DFT results

Compound, Space group, Case, Method, Remark, Result
tetragonal CoAg, "P4/nmm, no. 129", -, HSE, -, calculated band gap 0.0 eV
TiMnFePt, Pmmm, -1.2% uniaxial strain along [001], AM05, -, magnetic moment 1.1 μB/atom
orthorhombic Mn3B, "Pnma, no. 62", -, GGA-PBEsol, doubtful: two programs disagree under PBEsol, reflectance at 589 nm 65.64 %; extinction coefficient at 589 nm 4.600; extinction coefficient at 193 nm 2.212
V2Ta3W2C7, R3m, -, SG4, doubtful: it includes the strain energy of another functional's geometry, formation energy -0.4 eV/atom
monoclinic NiPdSn2, "P21/m, no. 11", -, GGA-PBEsol, -, volume 17 Å³/atom
Sn2Hg2SSeTe2, R3m, -, r²SCAN, -, calculated band gap 0.0 eV
MnPtTe, R3m, "-1.5% uniaxial strain along [1-100], other dimensions held", SOGGA, -, density of states within about 0.4 eV of the Fermi level 0.305 states/eV per atom; largest spin moment on one atom 4.075 μB
TiPd5Si, P4/mmm, -, PET-OMat-S (machine-learned potential), -, lowest optical phonon at the zone centre (negative if imaginary) 101.0 cm⁻¹